Simulation summary

perturbation theory (r2SCAN) run on HgZnTe2 (R3m), temperature: 600, bands: hse06, carriers: holes, doping: 19 finished: electronic permittivity, as AMSET was given it = 10.9
perturbation theory (r2SCAN) run on Mg5SiSb2 (R-3m), temperature: 300, bands: hse06, carriers: electrons, doping: 19 finished: electronic permittivity, as AMSET was given it = 12.0
perturbation theory (r2SCAN) run on Ag2ZnSiTe4 (I-42m), temperature: 600, bands: hse06, carriers: electrons, doping: 19 finished: electronic permittivity, as AMSET was given it = 9.8
perturbation theory (r2SCAN) run on BaMg2Bi2 (Pnma), temperature: 600, bands: hse06, carriers: electrons, doping: 19 finished: electronic permittivity, as AMSET was given it = 11.5